DFT results

compound; case; theory; remark; E_HOMO − E_HOMO(polar Pca2_1 film), anion-aligned [eV]; lowest unoccupied level relative to that of the polar Pca21 film, aligned at the anions [eV]
polar o-HfO2 with 6.25% of the cations replaced by Ce; coherent with the (001) plane of the polar phase at -2% biaxial strain, in its own most stable orientation, one SQS supercell (Hf30Ce2O64); HSE06 on r2SCAN+rVV10 geometries; not checked against measurements; -0.04; -0.14
antipolar orthorhombic Pbca ZrO2 with an yttrium cation fraction of 6.25% and a compensating oxygen-vacancy concentration of 1.56% of O sites; coherent with the (001) plane of the polar phase at -1% biaxial strain, in its own most stable orientation, one SQS supercell (Zr30Y2O63); HSE06 on r2SCAN+rVV10 geometries; not checked against measurements; -0.11; -0.04
Ti-doped orthorhombic Pbcn Hf0.5Zr0.5O2 with 6.25% of cation sites doped; coherent with the (001) plane of the polar phase at 0% biaxial strain, in its own most stable orientation, one SQS supercell (Hf15Zr15Ti2O64); HSE06 on r2SCAN+rVV10 geometries; not checked against measurements; -0.33; 0.12
monoclinic (P21/c) HfO2 with Ca on 3.12% of the cation sites and compensating vacancies on 1.56% of the O sites; clamped to the polar phase's (111) plane at -2% biaxial strain, in its own lowest orientation, one quasi-random Hf31CaO63 cell; HSE06 on r2SCAN+rVV10 geometries; "not checked against measurements; the monoclinic phase is strongly distorted"; 0.02; 0.25
polar Pca2₁ phase of HfO2 with 6.25 cat.% Al and compensating vacancies on 1.56% of O sites; coherent with the (001) plane of the polar phase at +2% biaxial strain, in its own most stable orientation, one SQS supercell (Hf30Al2O63); HSE06 on r2SCAN+rVV10 geometries; not checked against measurements; -0.02; 0.02
antipolar orthorhombic (Pbca) ZrO2 with Gd on 6.25% of the cation sites and compensating vacancies on 1.56% of the O sites; clamped to the polar phase's (001) plane at 0% biaxial strain, in its own lowest orientation, one quasi-random Zr30Gd2O63 cell; HSE06 on r2SCAN+rVV10 geometries; "not checked against measurements; 4f levels left out"; -0.11; -0.23
P42/nmc-phase Hf0.5Zr0.5O2 whose cation sites are 6.25% La and whose O sites are 1.56% vacant, the vacancies compensating the dopant; coherent with the (111) plane of the polar phase at +3% biaxial strain, in its own most stable orientation, one SQS supercell (Hf15Zr15La2O63); HSE06 on r2SCAN+rVV10 geometries; "not checked against measurements; the tetragonal cell is distorted, and is tetragonal only on average"; 0.01; 0.41
magnesium-doped ZrO2, monoclinic P21/c polymorph, 3.12% cation-site substitution, 1.56% of O sites vacant as compensation; coherent with the (111) plane of the polar phase at 0% biaxial strain, in its own most stable orientation, one SQS supercell (Zr31MgO63); HSE06 on r2SCAN+rVV10 geometries; "not checked against measurements; the monoclinic phase is strongly distorted"; -0.18; 0.08